DFT results

Hg4Mg6S2TeSe7 (Pm, #6) by r²SCAN -> mixing energy relative to Hg2Mg3SSe4 and Hg2Mg3STe4 in the R3m structure -15.68 meV/atom